Computed values

We ran r2SCAN on Cl4 Li1 Lu1 in I41/a, #88 and found that its density is 4.116 g/cm³, its mean nearest-neighbor separation is 2.409 Å, its cell parameter a is 6.352 Å, its c lattice constant is 12.95 Å and its first-shell ⟨d⟩ at the Cl site is 2.357 Å. When Y3Cu2In3 in P-62m is calculated with PBEsol, the density is 6.941 g/cm³ and the mean nearest-neighbor separation is 2.902 Å. When ordered CaSrSi0.5Ge0.5 in P-4m2, #115 is calculated with r2SCAN, the density is 2.899 g/cm³, the mean nearest-neighbor separation is 3.210 Å, the cell parameter a is 5.245 Å, the c lattice constant is 7.415 Å and the average Ca-site bond length (4 nearest neighbors) is 3.211 Å. When Ni5B2 in Cmmm is calculated with PBEsol, the density is 8.323 g/cm³, the mean nearest-neighbor separation is 2.045 Å, the cell parameter a is 3.073 Å, the unit-cell parameter b is 15.15 Å, the c lattice constant is 2.701 Å and the first-shell ⟨d⟩ at the Ni site is 2.207 Å. We ran r2SCAN on Ca4 Cd1 Sn2 in R-3m, #166 and found that its density is 3.847 g/cm³, its mean nearest-neighbor separation is 3.271 Å, its cell parameter a is 5.385 Å, its c lattice constant is 26.31 Å and its average Cd-site bond length (8 nearest neighbors) is 3.302 Å. When Cd1 P2 Si1 in P-4m2, #115 is calculated with r2SCAN, the density is 3.958 g/cm³, the mean nearest-neighbor separation is 2.348 Å, the cell parameter a is 3.779 Å, the c lattice constant is 5.948 Å and the average Si-site bond length (4 nearest neighbors) is 2.286 Å. Experiment gives Cd1 P2 Si1 (chalcopyrite, I-42d) a density of 4 g/cm³. When Al1 Mg6 Zn1 in Cmmm, #65 (Cmmm ordering) is calculated with r2SCAN, the density is 2.458 g/cm³, the mean nearest-neighbor separation is 3.037 Å, the cell parameter a is 6.122 Å, the unit-cell parameter b is 18.25 Å and the c lattice constant is 8.642 Å. We ran r2SCAN on Zr8Nb in I4/mmm and found that its density is 6.765 g/cm³, its mean nearest-neighbor separation is 3.034 Å, its cell parameter a is 11.21 Å, its c lattice constant is 3.215 Å and its average Nb-site bond length (8 nearest neighbors) is 2.988 Å. When C1 Ta1 Ti1 in R3m, #160 is calculated with r2SCAN, the density is 9.869 g/cm³, the mean nearest-neighbor separation is 2.133 Å, the cell parameter a is 6.116 Å, the c lattice constant is 15.01 Å and the average Ta-site bond length (3 nearest neighbors) is 2.177 Å. We ran PBEsol on ordered MnS0.75Se0.25 in P3m1, #156 and found that its density is 3.715 g/cm³, its mean nearest-neighbor separation is 2.411 Å, its cell parameter a is 3.980 Å, its c lattice constant is 12.87 Å and its average Mn-site bond length (4 nearest neighbors) is 2.431 Å. We ran r2SCAN on Ca2ScCu4Ge3 in P-4m2 and found that its density is 5.513 g/cm³, its mean nearest-neighbor separation is 2.588 Å, its cell parameter a is 4.072 Å, its c lattice constant is 10.85 Å and its first-shell ⟨d⟩ at the Cu site is 2.524 Å. When Ni4 Pt1 Zn1 in Cmmm, #65 (spins antiparallel between neighbouring (001) planes) is calculated with PBEsol, the density is 11.85 g/cm³ and the mean nearest-neighbor separation is 2.467 Å. We ran HSE06 on ordered Mg0.5Cd0.5Te0.25Se0.75 in Pm, #6 and found that its density is 4.528 g/cm³, its mean nearest-neighbor separation is 2.627 Å, its cell parameter a is 7.532 Å, its unit-cell parameter b is 8.726 Å, its c lattice constant is 7.549 Å and its β angle of the conventional unit cell is 109.4 deg. When Be3 Mn4 S6 Se1 in R3m, #160 is calculated with r2SCAN, the density is 3.199 g/cm³, the mean nearest-neighbor separation is 2.262 Å, the cell parameter a is 3.744 Å, the c lattice constant is 66.44 Å and the average Mn-site bond length (4 nearest neighbors) is 2.398 Å. We ran PBEsol on Cl3 Np1 in P63/m, #176 and found that its density is 5.881 g/cm³, its mean nearest-neighbor separation is 2.856 Å, its cell parameter a is 7.291 Å, its c lattice constant is 4.212 Å and its average Cl-site bond length (11 nearest neighbors) is 3.192 Å. When it is measured, the density is 5.58 g/cm³ and a = 7.42, c = 4.281 Å (Y(OH)3 type). We ran PBEsol on N3 Sc2 in P-3m1, #164 and found that its density is 3.865 g/cm³, its mean nearest-neighbor separation is 2.146 Å and its average Sc-site bond length (7 nearest neighbors) is 2.240 Å. We ran r2SCAN on K3Na2Br5 in I4/mmm and found that its density is 2.878 g/cm³, its mean nearest-neighbor separation is 3.117 Å, its cell parameter a is 4.526 Å, its c lattice constant is 31.70 Å and its average Na-site bond length (6 nearest neighbors) is 3.163 Å. When N2 Se1 Ti2 in P-3m1, #164 is calculated with r2SCAN, the density is 5.245 g/cm³, the mean nearest-neighbor separation is 2.162 Å, the cell parameter a is 3.413 Å, the c lattice constant is 6.362 Å and the average Se-site bond length (12 nearest neighbors) is 2.932 Å. We ran r2SCAN on CuGaS2 in Ima2 and found that its density is 4.390 g/cm³, its mean nearest-neighbor separation is 2.256 Å, its cell parameter a is 7.518 Å, its unit-cell parameter b is 7.505 Å and its c lattice constant is 10.59 Å. Experimentally, CuGaS2 (gallite, I-42d) has a density of 4.35 g/cm³ (calculated from X-ray cell). We ran r2SCAN on Ca1 O6 Pb1 Ti2 in Amm2, #38 and found that its density is 6.043 g/cm³, its mean nearest-neighbor separation is 1.990 Å, its cell parameter a is 7.770 Å, its unit-cell parameter b is 5.529 Å, its c lattice constant is 5.617 Å and its average Ca-site bond length (12 nearest neighbors) is 2.748 Å. When TiMoNi4Ag2 in P-4m2 is calculated with r2SCAN, the density is 9.134 g/cm³, the mean nearest-neighbor separation is 2.614 Å, the cell parameter a is 3.696 Å, the c lattice constant is 7.909 Å and the average Ni-site bond length (12 nearest neighbors) is 2.676 Å. When La4Cd4SiGe3 in C2 is calculated with PBEsol, the density is 6.982 g/cm³, the mean nearest-neighbor separation is 2.752 Å, the cell parameter a is 6.207 Å, the unit-cell parameter b is 15.46 Å, the c lattice constant is 6.204 Å and the β angle of the conventional unit cell is 90.16 deg. We ran r2SCAN on W11Ru in Immm and found that its density is 18.59 g/cm³, its mean nearest-neighbor separation is 2.728 Å, its cell parameter a is 4.469 Å, its unit-cell parameter b is 6.335 Å, its c lattice constant is 13.39 Å and its first-shell ⟨d⟩ at the W site is 2.860 Å. When ordered In0.6Sc0.4N in C2/m, #12 is calculated with r2SCAN, the density is 6.857 g/cm³, the mean nearest-neighbor separation is 2.278 Å, the cell parameter a is 10.71 Å, the unit-cell parameter b is 3.268 Å, the c lattice constant is 7.979 Å and the β angle of the conventional unit cell is 119.0 deg.